[SevenNet-l3i5 (machine-learned potential)] CoCuCl₃I (P1): bulk modulus B0 = 5 GPa
[HSE06] Zn₃MgSTe₃ (Amm2), uniaxial strain ∥ [100]: -1%: volume per atom = 28 Å3/atom
[r2SCAN] VFe2Pt2 (C2/m) (remark: doubtful): DOS within ~0.2 eV of EF = 0.668 states/eV per atom, spin polarisation near the Fermi level = -22.18 %, largest local magnetic moment (spin contribution) = 3.003 μB
[PBEsol+DMFT] Co₂S₃ (R-3c), same cell size and shape as Mn₂S₃: computed band gap = 0.0 eV
[r2SCAN] SnSi₄Ge₄C (Cm), (100) biaxial strain, ε∥ = +2.25%, ε⊥ = 0: mean nearest-neighbor separation = 2.268 Å, minimum distance from Ge to its nearest neighbors = 2.395 Å, distance from germanium to the furthest atom in its first coordination sphere = 2.655 Å
[LDA] Pb₂V₃TiGe₂ (P3m1): ΔEf = 0.1 eV per atom
[mBEEF] MgSr₂H₆ (P-3m1): ΔEf = -0.5 eV per atom
[PBEsol] Ge₂Si₂C (Imm2): DOS within ~0.2 eV of EF = 0.125 states/eV per atom
[r2SCAN] Zn₃Cu₂Ni₃ (Immm): lattice constant a = 2.773 Å, lattice parameter b = 4.079 Å, c-axis lattice parameter = 16.43 Å, crystallographic density Dx = 8.922 g/cm^3, mean nearest-neighbor separation = 2.459 Å
[PBEsol] SnMg₂SiAs₄ (I-4): CBM effective mass = 0.09 m0
[r2SCAN] Ti₂SiMoC₄ (P3m1): bulk modulus B0 = 197 GPa
[r2SCAN] PbNiH₆ (R-3m): directional harmonic mean hole mass ⟨1/mh*⟩⁻¹ = 0.587 m0, Hill-averaged shear modulus GH = 26.44 GPa, polycrystalline Young's modulus (Hill) = 66.75 GPa, Poisson's ratio (Voigt–Reuss–Hill average) = 0.262, longitudinal wave velocity of the polycrystalline aggregate = 3.641 km s⁻¹
[r2SCAN+rVV10] Sr2BiAsO2Te3 (Cm): directional harmonic mean hole mass ⟨1/mh*⟩⁻¹ = 0.246 m0
[HSE06] In₅N₂As₂Sb (R3m), uniaxial strain ∥ [0001]: -1%: computed band gap = 0.0 eV
[vdW-DF-cx] ZrNbLa₄O₁₀ (Amm2): DOS within ~0.4 eV of EF = 0.388 states/eV per atom
[revTPSS] Ga₂HgCoSr (P4/mmm): DOS within ~0.2 eV of EF = 0.598 states/eV per atom
[rev-vdW-DF2] Si₉C₇ (P3m1): DOS within ~0.4 eV of EF = 0.204 states/eV per atom
[TM] Ag₃Co₆Ru (P3m1) (remark: doubtful: it includes the strain energy of another functional's geometry): ΔEf = 0.3 eV per atom
[r2SCAN] AuPd₅ (P4/mmm): volume per atom = 15 Å3/atom
[PBEsol+DMFT] MnFe2Al3 (Cmmm), at 6 GPa: computed band gap = 0.0 eV
[HSE06] fluorite-type Sn₂Pt (Fm-3m), shear strain of +6.75% between the [110] and [001] directions: DOS within ~0.2 eV of EF = 0.289 states/eV per atom, mean Fermi velocity ⟨vF⟩ = 9.810 10⁵ m/s, E_strain = 11.75 meV per atom, shear stress component = 2.483 GPa
[MACE-MPA-0 (machine-learned potential)] Ta3MgN (Cmcm): volume per atom = 16 Å3/atom
[PBEsol] V5S8 (C2/m): total magnetic moment per atom = 0.1 μB/atom
[RPA@r2SCAN] D019 SnV₃: ΔEf = -0.1 eV per atom; vs experiment: SnV3 (cubic, Pm-3n): formation enthalpy -66.9 kJ/mol (298 K)
[HSE06+BSE] SnLa₂MgO₆ (R-3) (remark: doubtful): binding energy of the first direct exciton = 0.748 eV, energy of the lowest optically active exciton = 5.337 eV, refractive index at 589 nm including excitonic effects = 2.057
[HSE06+BSE] CdGeMg₂O₄ (Pmm2): binding energy of the first direct exciton = 0.377 eV, energy of the lowest optically active exciton = 1.542 eV, strong optical absorption onset E_onset at 10 μm⁻¹ = 1.473 eV
[PBEsol] CoFe₂Cu₃ (Pm), P = 4 GPa: total magnetic moment per atom = 1.1 μB/atom
[r2SCAN] BaLa2SnO6 (P4/mmm): crystallographic density Dx = 5.619 g/cm^3, mean nearest-neighbor separation = 2.449 Å, lattice constant a = 4.529 Å, c-axis lattice parameter = 9.076 Å, mean distance d_avg of the 6 nearest atoms from the La site = 2.266 Å
[MS1] C₂H₇N₃O₂ (P-1), P = 1 GPa: CBM effective mass = 3.18 m0
[r2SCAN+rVV10] NiInLi₂F₈ (Cmmm) (remark: doubtful: it includes the strain energy of another functional's geometry): ΔEf = -2.7 eV per atom
[TASK] Ga₃Cd₃Si₂SbO₁₄ (P321): strong optical absorption onset E_onset at 10 μm⁻¹ = 5.388 eV, R(589 nm) = 7.095 %, real part of the complex refractive index at 589 nm = 1.726, extinction coefficient k at 589 nm = 0.000, real part of the complex refractive index at 193 nm = 1.895, extinction coefficient k at 193 nm = 0.240
[PBEsol] BiEuLi (P6₃/mmc), same cell size and shape as LiBaBi: mean nearest-neighbor separation = 3.130 Å, mean distance d_avg of the 12 nearest atoms from the Eu site = 3.647 Å